DFT-HSE06 predicts that a Ge_Zr-Ti_Zr pair in m-zirconium dioxide (charge +1, spin 1/2, about C1 symmetry, nucleus: Ti with 7 O at 1.84 to 2.44 Å, part of the defect, 2.02 Å from the atom with the most spin) (remark: not checked against measurements; a lower, rearranged state exists; the sign means little, as η is near 1) has an e²qQ/h of ⁴⁷Ti of 25.1 MHz and a quadrupole asymmetry parameter of 0.93. HSE06 on r2SCAN geometries gives Ce-doped MgZnO2 (Pmc2₁), 12.5% Ce_Zn, 2.6×10²¹ cm⁻³ (ordered alloy, periodic array of neutral dopants, at the undoped r2SCAN lattice, no spin-orbit coupling) (remark: not checked against measurements) a calculated center of gravity of the majority-spin in-gap impurity band relative to the valence-band maximum of 2.63 eV, a calculated energy of the in-gap impurity band bottom in the majority-spin channel with respect to the valence band edge of 2.62 eV, a calculated top of the majority-spin in-gap impurity band relative to the VBM of 2.63 eV, an electron filling of the in-gap majority-spin dopant band of 100 %, a proportion of the impurity-induced majority-spin gap states residing on cerium of 99 % and a weight of the majority-spin in-gap impurity band on the neighbors of Ce of 0.0 %. r2SCAN+rVV10 predicts that a surface O atom (bonded to 3 Al, and to B of the adsorbate; level with the adsorbate-free surface's top heavy atom) beside intact adsorbed BH3 on bare α-Al2O3(0001) (coverage 0.73 per nm²) has a shortest O–Al bond length of 1.79 Å, a largest bond length d(O–Al) of 2.02 Å and a d(O–B_ads) of 1.56 Å. RPBE//rev-vdW-DF2 predicts that Si3H8(ads) on (Ni,Si)-terminated NiSi(111) with CO(ads) already present at 8.6 nm⁻² (1.16 nm² cell) (remark: the same calculation in rev-vdW-DF2 missed its lab check on clean surfaces; the surface itself rearranges; an adsorbed state may be short-lived) has a ΔΔE_ads vs. clean surface (positive = weaker binding) of 0.07 eV.